Within r2SCAN+rVV10, the reaction O-H* + O-Si(nPr)Cl2* → (O)2Si(nPr)Cl* + HCl (later ligand exchange; following O-H* + Si(nPr)Cl3 → O-Si(nPr)Cl2* + HCl; the grafted Si is bonded to one O of the surface) on amorphous SiO2 with 4.1×10¹⁴ OH/cm² (cell cross-section 1.45 nm² parallel to the surface) (remark: one patch of a glass that a learned potential made) is found to have a H-Cl distance at the transition state (a bond that the reaction forms) of 1.87 Å, a Si-O distance at the transition state (a bond that the reaction forms) of 1.79 Å, a H-O distance at the transition state (a bond that the reaction forms) of 1.23 Å, a O-H distance at the transition state (a bond that the reaction breaks, shorter of two) of 1.03 Å, a O-H distance at the transition state (a bond that the reaction breaks, longer of two) of 1.19 Å and a Si-Cl distance at the transition state (a bond that the reaction breaks) of 2.50 Å.